DFT results

freestanding HfO2 membrane with (-101) faces and 8 cation layers, derived from the monoclinic P21/c polymorph, surface peroxide formed by adding 3 O to each face of the 35 Å² cell / one-shot HSE06 on r²SCAN+rVV10 orbitals and geometries (remark: not checked against measurements; the k-mesh can miss a band edge) / mean ionization potential (IP) of the top and bottom surfaces: 8.36 eV / electron affinity E_vac − E_C (avg. of both sides): 3.38 eV / calculated bandgap (counting any surface states): 4.98 eV